Computed values

Crystal	Case	Method	Remark	Result
pristine Ru(0001)	bis(cyclopentadienyl)dimethylhafnium adsorbed on a full inhibitor layer of bis(dimethylamino)dimethylsilane (bound by SiMe2(NMe2)2 → SiC6H17N2* + ½ H2; 1.9 per nm²), less one molecule per cell,, 1.57 nm² of surface per supercell	r2SCAN+rVV10	not checked against measurements	molecular adsorption energy (negative if bound) -1.52 eV
bare W(110)	reaction [C7H17NO2Si]H* + Hf(NMe2)4 → [C7H17NO2Si]Hf(NMe2)3* + HNMe2 (Hf(NMe2)4 = tetrakis(dimethylamido)hafnium) at a full inhibitor layer of (3-aminopropyl)triethoxysilane (bound by APTES → SiC7H18NO2* + C2H5O*; 1.3 per nm²), 1.48 nm² cell	r2SCAN+rVV10	not checked against measurements; the reference layer relaxed to a lower form	transition-state energy (relative to the separated reactants) 0.15 eV; activation barrier (from the adsorbed state) 0.87 eV; reaction energy (from the separated reactants to the adsorbed products) -0.42 eV; reaction energy (from the separated reactants to the separated products) 0.26 eV
bare cubic TaN(100), distorted	tricarbonyl(1,3-cyclohexadiene)ruthenium adsorbed, 1.54 nm² cell	r2SCAN+rVV10	a structure isn't fully relaxed; the ideal slab's distortion is peculiar to this cell	shortest distance from the molecule's C to the surface's Ta 2.04 Å; shortest distance from the molecule's O to the surface's Ta 2.12 Å; elongation of the molecule's most stretched C-O bond on adsorption 12 %; net Bader charge of the adsorbed molecule -2.31 e
clean TiN(100)	reaction SiH3(NSi2H6) → SiH2(NSi2H6)* + H* at a full inhibitor layer of butanethiol (bound by BuSH → C4H9S* + ½ H2; 5.6 per nm²), less one molecule per cell,, 10 Pa gas pressure, 1.78 nm² cell	transition-state theory on rev-vdW-DF2//r2SCAN+rVV10	not checked against measurements; assumes that the H is carried off; its electronic state is in doubt; the reference layer relaxed to a lower form; with estimated vibrations	log10 of the net rate per site in s⁻¹, ignoring competing reactions (150 °C) -18.3; log10 of the net rate per site in s⁻¹, ignoring competing reactions (250 °C) -15.5; log10 of the net rate per site in s⁻¹, ignoring competing reactions (350 °C) -13.5
amorphous HfO₂ with 6.7 × 10¹⁴ F atoms/cm²	reaction HfCl4 → HfCl3* + Cl* at a full inhibitor layer of aniline (bound by aniline → aniline*; 3.3 per nm²), less one molecule per cell,, 10 Pa gas pressure, 1.19 nm² cell	transition-state theory on optB88-vdW//r2SCAN+rVV10	not checked against measurements; a lower path may exist; from a constrained structure, not a true saddle; in the adsorbed product the ligand only bridges to the surface; one patch of a glass that a learned potential made; the product can fall back, so it assumes a further step that takes 1 s; the rate leaves out the wait in a deeper state, so may be far too fast; the slab has a lower form; the top may be a constrained point on the way into the layer; the top of the way in, as none of the reaction's own was located; with estimated vibrations	log10 of the net rate per site in s⁻¹, ignoring competing reactions (150 °C) 4.1; log10 of the net rate per site in s⁻¹, ignoring competing reactions (250 °C) 1.9; log10 of the net rate per site in s⁻¹, ignoring competing reactions (350 °C) -0.6
hydroxylated hexagonal La₂O₃(0001) (10.0 OH/nm²)	reaction C4H9S* + H* → BuSH at a full inhibitor layer of butanethiol (bound by BuSH + OH* → C4H9S* + H2O; 5.8 per nm²), 1.20 nm² of surface per supercell	transition-state theory on optB88-vdW//r2SCAN+rVV10	r2SCAN+rVV10 missed its lab check on layers' densities and losses; the loss may only thin the layer; the slab has a lower form; the surface has many forms, and lower ones may exist	log10 of the net rate per site in s⁻¹, ignoring competing reactions (150 °C) 2.5; log10 of the net rate per site in s⁻¹, ignoring competing reactions (250 °C) 5.5; log10 of the net rate per site in s⁻¹, ignoring competing reactions (350 °C) 7.5; log10 of the net rate per site in s⁻¹, ignoring competing reactions (450 °C) 8.8
disordered RuO₂/Ru(0001) with 3.8 OH nm⁻², a stand-in for ruthenium's native oxide	reaction O-[C4H12NSi]* + Hf(NMe2)4 → O-Hf(NMe2)3* + [C4H12NSi]NMe2 (Hf(NMe2)4 = tetrakis(dimethylamido)hafnium) at a full inhibitor layer of bis(dimethylamino)dimethylsilane (bound by SiMe2(NMe2)2 + H* → SiC4H12N* + C2H7N; 1.9 per nm²), 10 Pa gas pressure, 1.57 nm² cell	transition-state theory on r2SCAN+rVV10	not checked against measurements; from a constrained structure, not a true saddle; one patch of a glass that a learned potential made; with estimated vibrations	log10 of the net rate per site in s⁻¹, ignoring competing reactions (150 °C) -6.3; log10 of the net rate per site in s⁻¹, ignoring competing reactions (250 °C) -6.1; log10 of the net rate per site in s⁻¹, ignoring competing reactions (350 °C) -6.0
wurtzite-type CoO(0001) surface with a bridging OH coverage of 5.7 nm⁻² (model of the native oxide of Co)	reaction C4H12NOSi* + H2 → C4H13NOSi + H* at a full inhibitor layer of bis(dimethylamino)dimethylsilane (bound by SiMe2(NMe2)2 + H* → SiC4H12N* + C2H7N; 2.8 per nm²), 1.40 nm² of surface per supercell	r2SCAN+rVV10	this method missed its lab check on layers' densities and losses	activation barrier (from the adsorbed state) 0.76 eV; transition-state energy (relative to the separated reactants) 0.71 eV; reaction energy (from the separated reactants to the adsorbed products) 0.66 eV; reaction energy (from the separated reactants to the separated products) 1.69 eV; desorption energy of the gaseous product 1.03 eV
pristine Mo(110)	reaction MoO2Cl2 → MoO2Cl* + Cl* at a full inhibitor layer of (dimethylamino)dimethyl(3,3,3-trifluoropropyl)silane (bound by SiMe2(C2H4CF3)(NMe2) → SiC7H15NF3* + ½ H2; 2.0 per nm²), less one molecule per cell,, 10 Pa gas pressure, 1.54 nm² cell	transition-state theory on rev-vdW-DF2//r2SCAN+rVV10	not checked against measurements; the product can fall back, so it assumes a further step that takes 1 s; with estimated vibrations	log10 of the net rate per site in s⁻¹, ignoring competing reactions (250 °C) -1.8; log10 of the net rate per site in s⁻¹, ignoring competing reactions (400 °C) -1.4; log10 of the net rate per site in s⁻¹, ignoring competing reactions (550 °C) -1.2
amorphous WO3 with 4.1 OH per nm² (a model of tungsten's native oxide), carrying the product of O-H* + Ru(acac)3 → O-Ru(acac)2* + Hacac	H2 adsorbed, 1.46 nm² of surface per supercell	transition-state theory on optB88-vdW//r2SCAN+rVV10	not checked against measurements; one patch of a glass that a learned potential made; the precursor's own reaction is doubtful	log10 of the rate constant of molecular desorption in s⁻¹ (150 °C) 12.9; log10 of the rate constant of molecular desorption in s⁻¹ (250 °C) 13.0; log10 of the rate constant of molecular desorption in s⁻¹ (350 °C) 13.0; log10 of the rate constant of molecular desorption in s⁻¹ (450 °C) 13.0
amorphous SiO2 with 4.1 OH per nm²	reaction O-H* + Co(iPr-amd)2 → O-Co(iPr-amd)* + HiPr-amd (Co(iPr-amd)2 = bis(N,N'-diisopropylacetamidinato)cobalt) at a full inhibitor layer of (dimethylamino)trimethylsilane (bound by SiMe3(NMe2) + H* → SiC3H9* + C2H7N; 2.8 per nm²), less one molecule per cell,, 1.45 nm² cell, gas at 10 Pa	transition-state theory on rev-vdW-DF2//r2SCAN+rVV10	not checked against measurements; one patch of a glass that a learned potential made; the slab has a lower form; with estimated vibrations	Arrhenius activation energy of the reaction from the adsorbed state (250 °C) 0.53 eV; log10 of the rate constant of the reaction from the adsorbed state in s⁻¹ (250 °C) 5.8; log10 of the reverse rate constant in s⁻¹ (250 °C) 7.1; Arrhenius activation energy of desorption of the gaseous product (250 °C) 0.88 eV; log10 of the rate constant of desorption of the gaseous product in s⁻¹ (250 °C) 10.7; log10 of the reaction probability per collision (250 °C) -8.0
amorphous Si₃N₄ surface with 4.3 F atoms and 4.3 NH groups per nm²	reaction N-H* + RuCp2 → N-Ru(C5H5)* + CpH (RuCp2 = bis(cyclopentadienyl)ruthenium), 10 Pa gas pressure, 1.16 nm² cell	transition-state theory on rev-vdW-DF2//r2SCAN+rVV10	not checked against measurements; its edge-sharing tetrahedra may be unusually reactive; one patch of a glass that a learned potential made; the slab has a lower form	Arrhenius activation energy of desorption of the gaseous product (250 °C) 1.60 eV; log10 of the rate constant of desorption of the gaseous product in s⁻¹ (250 °C) 3.7
pristine Co(0001)	reaction CoCp2 → C10H9Co* + H* (by C-H scission; CoCp2 = bis(cyclopentadienyl)cobalt) at a full inhibitor layer of butanethiol (bound by BuSH → C4H9S* + ½ H2; 6.1 per nm²), 1.47 nm² of surface per supercell	r2SCAN+rVV10	not checked against measurements; a surface atom is drawn up, over an unknown barrier; from a constrained structure, not a true saddle; its electronic state is in doubt	transition-state energy (relative to the separated reactants) 5.23 eV; activation barrier (from the adsorbed state) 5.58 eV; shift of the transition-state energy by the inhibitor (inhibited less uninhibited surface, each at its best site) 6.23 eV
clean NiAl(110)	reaction MoCl5 → MoCl4* + Cl* at a full inhibitor layer of butanethiol (bound by BuSH → C4H9S* + ½ H2; 6.5 per nm²), less one molecule per cell,, 10 Pa gas pressure, 0.92 nm² cell	transition-state theory on rev-vdW-DF2//r2SCAN+rVV10	not checked against measurements; each molecule is taken to wait as the bound ion; from a constrained structure, not a true saddle; the adsorbed precursor is ionized, so this holds only at about one per cell; the inhibitors move aside, over an unknown barrier; the product can fall back, so it assumes a further step that takes 1 s; the reference layer relaxed to a lower form; the top may be a constrained point on the way into the layer; with estimated vibrations	log10 of the net rate per site in s⁻¹, ignoring competing reactions (250 °C) -11.1; log10 of the net rate per site in s⁻¹, ignoring competing reactions (400 °C) -11.3; log10 of the net rate per site in s⁻¹, ignoring competing reactions (550 °C) -11.7
Si₀.₅Ge₀.₅(100)(2×1) at 1 ML Cl coverage (one Cl on each dimer atom)	reaction Si3H8 → SiH(SiH3)2* + H*, 1.22 nm² of surface per supercell	HSE06-D3(BJ)//r2SCAN+rVV10	r2SCAN+rVV10 missed its lab check on barriers; one random arrangement of the alloy	activation barrier (from the adsorbed state) 1.65 eV; transition-state energy (relative to the separated reactants) 1.22 eV
pristine Cu(111)	triisobutylaluminium adsorbed on a full inhibitor layer of aniline (bound by aniline → C6H6N* + ½ H2; 5.4 per nm²), 10 Pa gas pressure, 1.48 nm² cell	transition-state theory on r2SCAN+rVV10	not checked against measurements; with estimated vibrations	log10 of the equilibrium fractional coverage by the intact molecule, ignoring reactions (250 °C) -9.8
amorphous Al₂O₃ with 7.2 OH/nm²	reaction Mo(CO)6 → Mo(CO)5* + CO at a full inhibitor layer of octylphosphonic acid (bound by OctPO3H2 → OctPO3H2*; 4.5 per nm²), less one molecule per cell,, 1.11 nm² of surface per supercell	r2SCAN+rVV10	not checked against measurements; one patch of a glass that a learned potential made; the reference layer relaxed to a lower form; the slab has a lower form	reaction energy (from the separated reactants to the adsorbed products) 1.19 eV
OH-passivated 4H-SiC(0001) (one Si–OH bond per topmost Si)	reaction O-H* + Hf(OtBu)4 → O-Hf(OtBu)3* + tBuOH (Hf(OtBu)4 = tetrakis(tert-butoxo)hafnium), 10 Pa gas pressure, 1.80 nm² cell	transition-state theory on optB88-vdW//r2SCAN+rVV10	r2SCAN+rVV10 missed its lab check on sticking probabilities; on the hexagonally stacked one of this polytype's two terraces	log10 of the net rate per site in s⁻¹, ignoring competing reactions (150 °C) 0.3; log10 of the net rate per site in s⁻¹, ignoring competing reactions (250 °C) -1.1; log10 of the net rate per site in s⁻¹, ignoring competing reactions (350 °C) -2.1; log10 of the net rate per site in s⁻¹, ignoring competing reactions (450 °C) -2.8
hydroxylated wurtzite ZnO(0001), with 5.6 bridging OH per nm²	reaction O-H* + Ru(EtCp)2 → O-Ru(EtCp)* + EtCpH (Ru(EtCp)2 = bis(ethylcyclopentadienyl)ruthenium) at a full inhibitor layer of (dimethylamino)trimethylsilane (bound by SiMe3(NMe2) + H* → SiC3H9* + C2H7N; 2.8 per nm²), less one molecule per cell,, 1.44 nm² cell, gas at 10 Pa	transition-state theory on rev-vdW-DF2//r2SCAN+rVV10	not checked against measurements; an unconfirmed saddle; the polar slab has an unscreened field; with estimated vibrations	Arrhenius activation energy of the reaction from the adsorbed state (250 °C) 2.31 eV; log10 of the rate constant of the reaction from the adsorbed state in s⁻¹ (250 °C) -9.3; log10 of the reverse rate constant in s⁻¹ (250 °C) 9.8; log10 of the reaction probability per collision (250 °C) -20.5
amorphous MoO3 with 4.1 OH per nm² (a model of molybdenum's native oxide), carrying the product of O-H* + Ru(C6H6)(chd) → O-Ru(C6H6)(chd·H)*	reaction Ru(C6H6)(chd·H)* + H2 → RuH(C6H6)* + chd·H2, 10 Pa gas pressure, 1.46 nm² cell	transition-state theory on rev-vdW-DF2//r2SCAN+rVV10	not checked against measurements; a lower path may exist; one patch of a glass that a learned potential made; the precursor's own reaction is doubtful; with estimated vibrations	log10 of the net rate per site in s⁻¹, ignoring competing reactions (150 °C) -15.1; log10 of the net rate per site in s⁻¹, ignoring competing reactions (250 °C) -11.6; log10 of the net rate per site in s⁻¹, ignoring competing reactions (350 °C) -9.3; log10 of the net rate per site in s⁻¹, ignoring competing reactions (450 °C) -7.6
bare cubic TaN(100), distorted versus amorphous SiO2 with 4.1 OH per nm²	initial uptake of (benzene)(1,3-cyclohexadiene)ruthenium with no inhibitor, gas-phase precursor at a pressure of 10 Pa	transition-state theory on rev-vdW-DF2//r2SCAN+rVV10 (no better than guessing on published processes)	this method missed its lab check on sticking probabilities; first steps on ideal surfaces, not a film's selectivity; one patch of a glass that a learned potential made; the limits are for a further step that takes 1 s or no time; the slab has a lower form; this approach missed its lab check on selectivity; uptake on SiO2 may be too low; uptake on TaN(100) may be too high	lower limit of log10 of the uptake rate on TaN(100) over that on SiO2 (150 °C) 2.7; lower limit of log10 of the uptake rate on TaN(100) over that on SiO2 (250 °C) 3.2; lower limit of log10 of the uptake rate on TaN(100) over that on SiO2 (350 °C) 3.6; upper limit of log10 of the uptake rate on TaN(100) over that on SiO2 (150 °C) 6.0; upper limit of log10 of the uptake rate on TaN(100) over that on SiO2 (250 °C) 8.6; upper limit of log10 of the uptake rate on TaN(100) over that on SiO2 (350 °C) 10.3
pristine NiSi(010) in the Pnma setting, where b is the smallest lattice parameter	(cyclopentadienyl)tris(dimethylamido)hafnium adsorbed, 1.13 nm² of surface per supercell	r2SCAN+rVV10	the slab has a lower form	change in the cell's dipole moment on adsorption (positive if its positive end points outward) 1.07 e Å; change in work function on adsorption -1.71 eV; zero-point correction to the adsorption energy 0.09 eV; harmonic entropy of adsorption (250 °C, 1 bar) -272 J/(mol K)
OH-covered Cu₂O(100) (5.6 bridging OH per nm²), a model for native Cu oxide	reaction O-H* + MoO2(acac)2 → O-MoO(OH)(acac)2* (MoO2(acac)2 = bis(acetylacetonato)dioxomolybdenum), 1.43 nm² of surface per supercell	r2SCAN+rVV10	this method missed its lab check on barriers; a higher saddle may lie on the way; an unconfirmed saddle; crowded by its periodic images	activation barrier (from the adsorbed state) 1.36 eV